First-principles data

| crystal | symmetry | case | functional | quadrupole coupling eQVzz/h of ¹¹⁵In [MHz] | net spin on the atom (in its Voronoi cell) [electrons] |
|---|---|---|---|---|---|
| bixbyite In2O3 | Ia-3 | Co on In's site, charge -1, spin 3/2, on the In site with 6 O at a mean 2.19 Å, about C2 symmetry, nucleus: In with 6 O at 2.15 to 2.21 Å, 3.33 Å from the atom with the most spin, mean of 2 alike | PBEsol on HSE06 geometries | 143 | -0.002 |